[r2SCAN meta-GGA] amorphous InGaZnO4, O atom (bonded to 2 In and 1 Ga; 3.07 Å from the defect) at an O vacancy with one H 3.4 Å away (charge -1; as H on metal; the missing O was bonded to 3 In and 1 Ga; the metals nearest to the vacant site are Ga at 1.5 Å, Zn at 1.9 Å, Ga at 2.2 Å, Zn at 3.2 Å and Ga at 3.3 Å) (remark: not checked against measurements; a learned potential made the glass; metals trap two of the electrons, and in HSE06 such forms are almost never as stable as charge +1; without the cell's charged background, about 0.2 eV higher per unit of positive charge; with the core hole its sign may differ): initial-state O 1s binding-energy shift (relative to its element's mean in the defect-free film) = -0.80 eV, initial-state O 1s binding-energy shift (relative to the same atom without the defect) = -0.22 eV
[PBEsol on HSE06 geometries] β-Ga2O3 [C2/m, #12], zirconium–lithium defect pair (Zr_Ga–Li_Ga), charge 0, spin 1/2, on the Ga site with 4 O at a mean 1.84 Å and the Ga site with 6 O at a mean 2.00 Å, about C1 symmetry, nucleus: O with 3 Ga at 1.85 to 2.00 Å, 2.49 Å from the atom with the most spin: isotropic ¹⁷O hyperfine coupling a = -25.6 MHz, axial ¹⁷O hyperfine coupling b (A∥ = a + 2b) = -31.9 MHz, quadrupole coupling eQVzz/h of ¹⁷O = 2.23 MHz, net spin on the atom (in its Voronoi cell) = 0.198 electrons
[r2SCAN molecular dynamics] HCl/Ge(100) at a coverage of 0.8 HCl per nm² (starting from the clean p(2×2) buckled-dimer surface), recoil ejection of H from the surface, kick along the outward normal to the H atom, which has 1 H-Ge bond to the surface and lies 0.52 Å below the highest atom, 1.28 nm² cell at 0 K (remark: not checked against measurements): outward kinetic energy left to the H once it has escaped (estimated after a recoil of 3.266 eV) = 0.08 eV, outward kinetic energy left to the H once it has escaped (estimated after a recoil of 4.692 eV) = 1.53 eV
[r2SCAN meta-GGA] monoclinic Ta2NiSe7 (tantalum nickel selenide) [C2/m, #12], r2SCAN structure, axes b < a < c (remark: without dispersion, so weakly bound layers or chains may lie too far apart): mean Fermi velocity = 2.80 ×10⁵ m/s
[r2SCAN+rVV10//rev-vdW-DF2] adsorbed HCl on Si-terminated NiSi2(111) carrying 8.7 pre-adsorbed Cl per nm², 1.15 nm² cell (remark: the same calculation in rev-vdW-DF2 missed its lab check on clean surfaces; the surface itself rearranges): adsorption energy (negative if bound) = -0.20 eV, change in adsorption energy from the clean surface (positive if weaker) = 0.00 eV
[rev-vdW-DF2] pristine Mo(110), band of the antisymmetric Co-C stretch of CH bonded to two C and Co (one mode per cell) at the reacting site after the step CoCp(CO)2 → Co(C5H5)(CO)* + CO*, 1.1 nm² cell (remark: the product may have lower forms): mean length of the stretching bonds = 2.091 Å
[r2SCAN+rVV10] h-BN-like Al0.75Sc0.25N with 6.25% Si and 2.08% compensating vacancies on the cation sublattice, constrained to be planar, clamped to the wurtzite phase's (0001) plane at +2% biaxial strain, one quasi-random Al32Sc12Si3N48 cell: effective coordination number of N = 3.8, mean bond length of N = 1.915 Å
[r2SCAN+rVV10] hydroxylated (101) face of α-cristobalite (SiO2) bearing 4.9 Q³ silanols per nm², etch step (*NH)SiF3 + H2O(g) → *NH2 + SiF3(OH)(g) (H2O breaking the last Si-N back bond), 1.63 nm² cell (remark: this method missed its lab check on barriers; the reference surface relaxed to a lower form): transition-state energy (relative to the separated reactants) = 0.64 eV
[ωB97M-V/SMD//B3LYP-D4 with no outer waters] aqueous [ScCl(H2O)5]²⁺ ion, octahedral, singlet: Wiberg bond order from Sc to Cl = 0.85, lowest Wiberg bond order from Sc to water = 0.34, highest Wiberg bond order from Sc to water = 0.40
[r2SCAN-D4//ωB97X-D3(BJ)] exchange reaction HfCl4(g) + BBr3(g) → HfBrCl3(g) + BBr2Cl(g) (remark: not checked against measurements): reaction enthalpy at 298 K = -9.0 kJ/mol
[HSE06 hybrid DFT] orthorhombic HfO2 (hafnium oxide) [Pca21, #29], oxygen–titanium defect pair (O_i–Ti_Hf), charge -1, spin 1/2, about C1 symmetry, nucleus: O with 1 O at 2.02 Å and 3 Hf at 2.06 to 2.35 Å, part of the defect and with the most spin (remark: this charge is never the stable one; the electron may be partly the host's own): net p spin on the atom (in its PAW sphere) = 0.468 electrons
[r2SCAN meta-GGA] hexagonal La2O3, carbon incorporated on the lanthanum sublattice (C_La), net spin 1 μB at charge -2 and 2 μB at charge -3, in a metastable form at charge -3 (remark: it has rearranged away from the named sites; one charge is never the lowest (negative U); the same atoms are lower as another defect; from an extrapolated curve; such barriers missed their lab check, and real ones can be far lower): classical capture barrier from the configuration-coordinate curves (electron capture at charge -2) = 0.17 eV, Marcus capture barrier (electron capture at charge -2) = 0.17 eV